Calculated properties

formula  symmetry  system  theory  remark  total spin moment ms of the cell [Bohr magnetons]  maximum atom-resolved spin moment [Bohr magnetons]
Pb3ZrTi2O9  Cm, No. 8  oxygen-site chlorine (Cl_O) (site 3 of 6), 1 in 18  r²SCAN  doubtful: the moment doesn't fit the electron count, so bands are partly filled on this k-mesh  0.500  0.234